Simulation summary

the reaction Mo(CH2CHCH2)4(g) + NH3(g) → Mo(s) + 11/3 CH3CHCH2(g) + HCN(g) was studied in ωB97M-V with measured sublimation enthalpies (remark: this method missed its lab check), where its enthalpy of reaction at 298 K equals -1.22 eV.